{"compound": "FeBa3O5", "space_group": "#62", "method": "HSE06", "largest atom-resolved magnetic moment [μB]": 2.92, "magnetization [T]": 0.00, "energetic preference for ferromagnetism over the lowest-lying alternative ordering [meV per magnetic atom]": -3}
{"compound": "anti-Ruddlesden-Popper Ca4P2O", "method": "r²SCAN+rVV10", "magnetic moment [μB/atom]": 0.00}
{"compound": "NiSn2", "space_group": "Fm-3m", "method": "the RPA on a second structure type (on r²SCAN's orbitals)", "RPA relative energy of the rutile structure [meV per atom]": 93, "magnitude of the RPA total-energy difference relative to the rutile phase [meV per atom]": 93}
{"compound": "MnFe3Si8", "space_group": "P4/mmm", "method": "r²SCAN", "average volume per atom [Å³ per atom]": 12.4}
{"compound": "Ga2BaSiS6", "space_group": "#1", "system": "(100) face", "method": "r²SCAN", "remark": "may be polar", "specific surface energy [J/m^2]": 0.55}
{"compound": "half-Heusler RhZrSb", "method": "r²SCAN", "D_calc [g/cc]": 8.41, "energy above the convex hull of competing phases [meV per atom]": -315, "atomization energy per atom [eV/atom]": 5.70}
{"compound": "Cs2K(CO3)F", "space_group": "C2", "method": "HSE06", "calculated minimum direct band gap [eV]": 5.36}
{"compound": "CrDy3S6", "space_group": "#58", "method": "r²SCAN", "modulus of rigidity [GPa]": 50, "E-modulus [GPa]": 128}
{"compound": "Y6As5Te", "space_group": "#12", "method": "r²SCAN", "bulk modulus [GPa]": 79}
{"compound": "ZnSnAsP", "space_group": "Cc", "system": "(021) surface", "method": "r²SCAN+rVV10", "remark": "may be polar", "specific surface energy [J/m^2]": 0.98}
{"compound": "RuCo3Sr6O12", "space_group": "#155", "system": "u: 5.0", "method": "the RPA on the spins' coupling (on r²SCAN+U's orbitals)", "remark": "too small to rank the orders", "energy of antiparallel relative to parallel spins in the random phase approximation [meV per magnetic atom]": -4}
{"compound": "HfBa2O4", "space_group": "#139", "method": "r²SCAN", "bulk modulus [GPa]": 120}
{"compound": "IrLa2O6", "space_group": "#19", "method": "r²SCAN", "formation enthalpy [eV/atom]": -2.46}
{"compound": "GaHg2AgSe4", "space_group": "#121", "method": "r²SCANh", "formation enthalpy [eV/atom]": -0.44}
{"compound": "TbCuSO7H3", "space_group": "#62", "method": "r²SCAN+U", "formation enthalpy [eV/atom]": -1.86}
{"compound": "Cu2PdTi2", "space_group": "#71", "method": "r²SCAN", "largest atom-resolved magnetic moment [μB]": 0.50, "magnetization [T]": 0.00, "magnitude of the spin polarisation of the Fermi-level density of states [%]": 0.00, "energetic preference for ferromagnetism over the lowest-lying alternative ordering [meV per magnetic atom]": -5}